Within r2SCAN molecular dynamics, the recoil ejection of Ge from the surface of H/Ge(111) with one H atop every surface Ge atom (θ = 0° kick along the outward normal to Ge, 11.12 eV, anchored by 4 Ge-Ge bonds, 2.34 Å below the highest atom, 1.25 nm² cell, 0 K, single trajectory) is found to have a greatest force pulling the Ge back of 3.01 eV/Å, a rise of the Ge at the greatest force of 3.01 Å, an angle of its flight from the normal (as the Ge comes clear) of 8 degrees, a kinetic energy of its lateral motion (as the Ge comes clear) of 0.01 eV, a kinetic energy of the slab (as the Ge comes clear) of 0.60 eV and a largest displacement in the slab (as the Ge comes clear) of 1.47 Å.

The (Nb_Hf + Al_Hf) complex in monoclinic hafnium dioxide in P21/c (defect charge -1, electron spin 1/2, point symmetry ~C1) was studied in DD-PBE0 on HSE06 geometries, where its net spin on all the Al atoms equals 0.00 electrons, its net spin on all the Hf atoms equals 0.04 electrons, its net spin on all the Nb atoms equals 0.75 electrons and its net spin on all the O atoms equals 0.20 electrons.

A Ga atom (bonded to 4 O; 3.82 Å from the defect) at an O vacancy holding two H (charge +2; as one H on metal and a hydroxyl; the missing O was bonded to 3 Ga; nearest metals Ga at 1.8 Å, Ga at 1.8 Å, Ga at 2.5 Å, Ga at 3.3 Å and Ga at 3.4 Å) in amorphous ternary oxide containing gallium and zinc in a mole ratio of 5 to 1 was studied in r²SCAN (remark: such values missed their lab check; a learned potential made the glass), where its quadrupole coupling C_Q of ⁷¹Ga equals -20.8 MHz and its field-gradient asymmetry η equals 0.56.

Within r²SCAN, iridium dioxide in P42/mnm (rutile-type lattice, shear plane (010), shear direction [001], with relaxation of all other stresses) (remark: this method missed its lab check; another distortion may set in much earlier; run without spin, though a magnetic state lies lower at the highest stress) is found to have a ratio of the ideal strength to the shear modulus of 0.338.